Simulation summary

Rh1 Sn2 (space group I4/mcm, No. 140), -1% biaxial strain in the (001) plane by TM -> density of states N(E) averaged over approximately E_F ± 0.2 eV 0.391 states/eV per atom, E_strain 3.910 meV/atom, mean in-plane normal stress in the tension-positive convention -2.654 GPa
niobium (space group Fd-3m, No. 227) by DFT-r2SCAN -> density of states N(E) averaged over approximately E_F ± 0.2 eV 0.959 states/eV per atom, Hill shear modulus 48.61 GPa, Hill-averaged Young's modulus 133.7 GPa, total energy with respect to the body-centered cubic phase 146.0 meV/atom, ν_VRH 0.375, polycrystalline longitudinal sound velocity 5.425 km/s [experiment: Nb (Im-3m): Poisson's ratio = 0.38, longitudinal speed of sound = 5068 m/s, or 5.068 km/s (293 K); Nb (bcc, Im-3m): shear modulus = 36.7 GPa, Young's modulus = 104.9 GPa]